We ran PBE on the (001) surface of C49 TiSi2 (Cmcm) (8.9 Å film) and found that its mean density of states in a window of roughly ±0.2 eV centred on EF is 0.363 states/eV per atom.

We ran r2SCAN on AgAl5 (P2/m, No. 10) and found that its mean density of states in a window of roughly ±0.2 eV centred on EF is 0.340 states/eV per atom.

When a film, in (010) orientation, of TiMo (~12 Å slab cut parallel to the {110} planes of the cubic parent structure) is calculated with PBE, the mean density of states in a window of roughly ±0.2 eV centred on EF is 1.234 states/eV per atom.

When the (010) TiNbGe4 surface (Amm2, No. 38) (5.6 Å thick film) is calculated with PBE, the mean density of states in a window of roughly ±0.2 eV centred on EF is 0.803 states/eV per atom.

When HfZrN (Pmn21, No. 31) is calculated with r2SCAN+SOC, the mean density of states in a window of roughly ±0.2 eV centred on EF is 0.417 states/eV per atom.

We ran LDA on the (001) AlCu surface (C2/m, No. 12) (21.6 Å thick film) and found that its mean density of states in a window of roughly ±0.2 eV centred on EF is 0.305 states/eV per atom.

We ran PW91 on the (001) tetragonal tungsten disilicide surface (7.9 Å thick film) and found that its mean density of states in a window of roughly ±0.2 eV centred on EF is 0.614 states/eV per atom.

We ran PBE on the (110) ZrTaC2 surface (P4/mmm, No. 123) (4.6 Å thick film) and found that its mean density of states in a window of roughly ±0.2 eV centred on EF is 0.312 states/eV per atom.

We ran LDA on the (11-20) surface of WC-type MoN (P-6m2) (8.5 Å film) and found that its mean density of states in a window of roughly ±0.2 eV centred on EF is 0.622 states/eV per atom.

When LuIn3 (Pm-3m, No. 221) is calculated with LDA, the mean density of states in a window of roughly ±0.2 eV centred on EF is 0.415 states/eV per atom.

We ran vdW-DF-cx on RhCo (P-6m2, No. 187) and found that its mean density of states in a window of roughly ±0.2 eV centred on EF is 1.358 states/eV per atom, its Fermi velocity averaged over the Fermi surface is 3.171 10⁵ m/s, its spin polarization near the Fermi level is 5.04 % and its maximum local spin moment is 1.710 μB.

When a film, in (111) orientation, of AuGa2 (≈7-Å-thick layer) is calculated with PBE, the mean density of states in a window of roughly ±0.2 eV centred on EF is 0.411 states/eV per atom.

We ran PBEsol on the (100) CrMn2Se3 surface (Immm, No. 71) (7.4 Å thick film) and found that its mean density of states in a window of roughly ±0.2 eV centred on EF is 0.584 states/eV per atom, its spin polarization near the Fermi level is 2.59 % and its maximum local spin moment is 4.091 μB.

We ran PBEsol on the (100) CSi2 surface (Imma, No. 74) (7.7 Å thick film) and found that its mean density of states in a window of roughly ±0.2 eV centred on EF is 0.295 states/eV per atom.

When a sheet of FeS (P4/nmm) (3 layers) is calculated with LDA (remark: doubtful), the mean density of states in a window of roughly ±0.2 eV centred on EF is 0.530 states/eV per atom.

When epsilon-Ag3Sn (Pmmn, No. 59) is calculated with PBEsol, the mean density of states in a window of roughly ±0.2 eV centred on EF is 0.256 states/eV per atom.

When a film, in (111) orientation, of Mg3Sc (≈8-Å-thick layer) is calculated with r2SCAN, the mean density of states in a window of roughly ±0.2 eV centred on EF is 0.840 states/eV per atom.

When a film, in (001) orientation, of SrLaI4 (thickness ~9 Å, S replacing the outermost I atoms) is calculated with PBE (remark: doubtful), the mean density of states in a window of roughly ±0.2 eV centred on EF is 0.322 states/eV per atom.

We ran PBE on the (110) fluorite-type AuIn2 surface (6.9 Å thick film) (remark: doubtful) and found that its mean density of states in a window of roughly ±0.2 eV centred on EF is 0.380 states/eV per atom.

We ran PBE on the (001) surface of Co2C (Pnnm) (4.2 Å film) and found that its mean density of states in a window of roughly ±0.2 eV centred on EF is 1.744 states/eV per atom.

We ran PBE on the (001) RuNi2Si6 surface (Immm, No. 71) (5.8 Å thick film) and found that its mean density of states in a window of roughly ±0.2 eV centred on EF is 0.522 states/eV per atom.

We ran PBEsol on the (11-20) MgCuZnO3 surface (P3m1, No. 156) (9.6 Å thick film) and found that its mean density of states in a window of roughly ±0.2 eV centred on EF is 0.451 states/eV per atom, its spin polarization near the Fermi level is -47.69 % and its maximum local spin moment is 0.496 μB.

We ran LDA on a two-dimensional structure of PtTe (R-3m, No. 166) (2-layer slab) and found that its mean density of states in a window of roughly ±0.2 eV centred on EF is 0.473 states/eV per atom.

When a sheet of TiSTe (P3m1) (3 layers) is calculated with PBEsol (remark: doubtful), the mean density of states in a window of roughly ±0.2 eV centred on EF is 0.406 states/eV per atom.

When TiCuAl2 (P4/mmm) is calculated with rev-vdW-DF2, the mean density of states in a window of roughly ±0.2 eV centred on EF is 0.538 states/eV per atom and the Fermi velocity averaged over the Fermi surface is 3.823 10⁵ m/s.

We ran r2SCAN on Pt2SSe2Te (Cm, No. 8) and found that its mean density of states in a window of roughly ±0.2 eV centred on EF is 0.209 states/eV per atom.

We ran r2SCAN on IrPt (Pmmn, No. 59) and found that its mean density of states in a window of roughly ±0.2 eV centred on EF is 1.039 states/eV per atom and its Fermi velocity averaged over the Fermi surface is 4.184 10⁵ m/s.

When HfVGe (I4/mmm, No. 139) is calculated with PBE, the mean density of states in a window of roughly ±0.2 eV centred on EF is 0.512 states/eV per atom.

When the (100) HfCoNiSi2 surface (I-4m2, No. 119) (5.6 Å thick film) is calculated with PBE, the mean density of states in a window of roughly ±0.2 eV centred on EF is 0.962 states/eV per atom, the spin polarization near the Fermi level is -3.59 % and the maximum local spin moment is 0.164 μB.

When a film, in (11-20) orientation, of CoFe (≈9-Å-thick layer) is calculated with r2SCAN+rVV10 (remark: doubtful: a missing or small moment may come from starting with too little spin, or none), the mean density of states in a window of roughly ±0.2 eV centred on EF is 2.265 states/eV per atom.

We ran vdW-DF on LaCo2Ge (R-3m, No. 166) (remark: doubtful) and found that its mean density of states in a window of roughly ±0.2 eV centred on EF is 0.721 states/eV per atom.

We ran LDA on the (010) surface of IrPtSi2 (P21/m) (3.5 Å film) and found that its mean density of states in a window of roughly ±0.2 eV centred on EF is 0.469 states/eV per atom.